## RhCl(CO)<sub>2</sub>* dissociation into RhCl(CO)* and CO* on Cl-precovered Rh(211) (5.6 Cl/nm²), 1.07 nm² surface supercell
RPBE//rev-vdW-DF2 results
remark: the layer rearranges into a higher form than its reference, and a lower one may exist
activation energy from the adsorbed reactant: 0.59 eV
transition-state destabilisation relative to the clean surface, both energies referenced to the gas (positive = less stable): 2.25 eV